Computed values

Within PBEsol, the band of the scissor of CH2 bonded to C and N (mixed with the antisymmetric deformation of CH3 bonded to C; antisymmetric deformation of CH3 bonded to N; one mode per cell) at the reacting site before the step (O)2Hf(NEtMe)2* + H2O → (O)2Hf(NEtMe)(OH)* + HNEtMe (earlier: Hf(NEtMe)4 binds at O-H and loses NEtMe as HNEtMe, then the grafted group loses NEtMe as HNEtMe to another O-H) on amorphous SiO₂ with a surface OH density of 4.1 nm⁻² (lateral cell size 1.5 nm²) (remark: such values missed their lab check in r2SCAN+rVV10; one small patch, and a learned potential made the glass) is found to have a harmonic frequency of 1440 1/cm.
Within PBEsol, the band of the Si-N stretch of NH2 bonded to Si (mixed with the motion of the slab's own bonds; rock of NH2 bonded to Si; 7 modes per cell) at the reacting site after the step N-MoF5* + NH3 → N-MoF4(NH2)* + HF (earlier: MoF6 binds at N-H and loses F as HF; one surface proton had also moved) on β-Si3N4(0001) with 6.0 NH2 and 6.0 NH per nm² (1.5 nm² cell) (remark: such values missed their lab check in r2SCAN+rVV10; the product may have lower forms) is found to have an intensity-weighted band center in the harmonic approximation of 862 1/cm.